Simulation summary

1. gaseous NbCl4(OiPr)⁻, doublet, anion of: tetrachloro(isopropoxo)niobium: ωB97X-D3(BJ) shortest Nb-Cl distance (center to ligand) 2.356 Å, longest Nb-Cl distance (center to ligand) 2.437 Å, Nb-O distance 1.848 Å, smallest Cl-Nb-Cl angle 89 degrees, largest Cl-Nb-Cl angle 178 degrees, smallest Cl-Nb-O angle 89 degrees